crystal & space group & theory & result \\
\hline
LuPaO₄ & #123 & r2SCAN, of the electrons alone, at long wavelengths & index of refraction 2.254; optical birefringence 0.110 \\
SrMg₃Ge & #107 & DFT (r2SCAN) & ω_max(Γ) without LO-TO splitting 286 cm^-1; frequency of the lowest-lying optical mode 104 cm^-1; Sr vibrational wavenumber (in phase with its own images) 94 cm^-1 \\